Calculated properties

According to r2SCAN+rVV10, the Pt(111)/w-AlN(0001)/Pt(111) capacitor in short circuit (8 cation planes thick, fcc Pt strained to fit the film, abrupt single-domain model, with 1 N removed and 1 O added for each outermost cation at its top interface, polarized away from the top interface, planes counted from the interface that the polarization points away from) (remark: not checked against measurements; an electrode reconstructed) has an avg. cation Bader charge, cation plane no. 7 of 2.40 e and an avg. cation Bader charge, cation plane no. 8 of 2.35 e. At the harmonic transition-state theory on rev-vdW-DF2 level, the reaction AlH2(iPr-amd)* → AlH2* + iPr-amd* on Co(0001) (iPr-amd: N,N'-diisopropylacetamidinate) (remark: this method missed its lab check on barriers; only an estimate, as no saddle converged; a reactant or product has no intact minimum; further bonds break past the saddle) shows a log10 of the forward rate coefficient in s⁻¹ at 200 °C of -1.0, a log10 of the forward rate coefficient in s⁻¹ at 300 °C of 1.2, a log10 of the forward rate coefficient in s⁻¹ at 400 °C of 2.8 and a log10 γ at 300 °C, γ = reaction probability per gas-surface collision of -0.2.